| Crystal | System | Functional | Remark | Work-function-corrected In 3d5/2 core-level shift relative to In bonded to 3 C in gaseous InMe3 (adsorbate-free surface Φ added) [eV] |
|---|---|---|---|---|
| bare (110)-oriented tantalum surface | In atom (in CH3In; bonded to C, and to 3 Ta of the surface) of reacted InMe3 (split into CH3In (on Ta) and 2 × CH3 (on Ta)), coverage 0.81 per nm² | PBEsol ΔSCF on r²SCAN+rVV10 geometries | not checked against measurements; other products may be lower | -1.84 |